Computed values

r²SCAN gives Sr3BN3 (space group P4/mmm) (on the lattice of Ca3BN3) a calculated direct gap E$_g$,dir of 0.792 eV.
MACE-MPA-0 (machine-learned potential) gives Sn$_3$Ge$_8$Si (space group P3m1) a ΔH$_f$ of 0.05 eV/atom.
AM05 predicts that Ca$_4$As$_2$BrI (space group R$\bar{3}$m) has a calculated band gap of 1.48 eV.
r²SCAN gives K$_2$PdClBr$_3$ (space group Amm2) a lattice parameter along the a axis of 4.240 Å, a b of 10.13 Å, a c-axis lattice parameter of 10.66 Å, a ρ of 3.336 g cm⁻³ and a mean nearest-neighbor separation of 2.644 Å.
optB88-vdW predicts that Ca₂NaRbP₂ (space group P4mm, no. 99) (remark: doubtful) has a CBM effective mass of 0.60 m0.
r²SCAN predicts that ScSbF$_6$ (space group C2/m) (at the lattice parameters of InSbF$_6$) has a calculated direct gap E$_g$,dir of 4.620 eV.
GGA-PBEsol gives Al2CO (space group P-4m2) (+1% biaxial strain in the (001) plane) a frequency of the lowest Γ-point optical mode (negative values denote imaginary frequencies) of 304.5 cm^-1, a κ$_l$,avg (300 K) of 51.98 W/mK, a lattice contribution to the thermal conductivity normal to the c axis at 300 K of 58.97 W/mK, a c-axis phonon thermal conductivity κ$_{ph}$ at T = 300 K of 38.00 W/mK and a mean κ$_{lat}$ of the monoisotopic crystal at T = 300 K of 52.08 W/mK.
HSE gives VPbO$_2$ (vanadium lead oxide) (space group R$\bar{3}$m) (uniaxial strain ε = +2% along [11$\bar{2}$0]) a calculated band gap of 0.00 eV.
vdW-DF-cx predicts that the Au-In compound AuIn$_2$ (space group Fm$\bar{3}$m) has a density of states within about 0.4 eV of the Fermi energy of 0.328 states/eV per atom.
r²SCAN gives Li$_2$CdI$_4$ (lithium cadmium iodide) (space group Cmmm) (remark: without LO-TO splitting) a highest-frequency Γ mode without LO–TO splitting of 258 cm^-1.
GGA-PBEsol gives Ti$_2$VAlC$_2$ (titanium vanadium aluminum carbide) (space group P3m1) a volume per atom of 11.8 Å³/atom.
r2SCAN+rVV10 gives PbSnS2 (space group P63mc) a ρ of 5.387 g cm⁻³, a mean nearest-neighbor separation of 2.666 Å, a lattice parameter along the a axis of 3.856 Å, a c-axis lattice parameter of 18.68 Å and a mean Pb-site bond distance (CN = 4) of 2.898 Å. Measurements on PbSnS2 (teallite, Pnma) find a density of 6.36 g/cm³.
r²SCAN predicts that Sc2InAlC (space group P4/mmm) has a ρ$_{ab}$ (phonon-limited, 300 K) of 30.46 μΩ·cm, a phonon contribution to the c-axis resistivity at 300 K of 23.24 μΩ·cm, a dimensionless electron–phonon coupling λ$_{el}$-ph of 0.119 and an electronic MFP λ$_e$ (T = 300 K) of 19.96 nm.
r²SCAN predicts that Au$_3$AsTe$_4$ (space group I$\bar{4}$2m) (+0.75% (001) biaxial strain) has an out-of-plane strain ε$_⊥$ for the (001) orientation of -1.204 %.
MACE-MPA-0 (machine-learned potential) predicts that Zr3Ti3Ge2As (space group P-62m) has a frequency of the lowest Γ-point optical mode (negative values denote imaginary frequencies) of 121.8 cm^-1.
r²SCAN predicts that Y$_6$MoO$_{12}$ (yttrium molybdenum oxide) (space group R$\bar{3}$) (uniaxial strain ε = +1.5% along [11$\bar{2}$0]) (remark: without LO-TO splitting) has a highest-frequency Γ mode without LO–TO splitting of 760 cm^-1.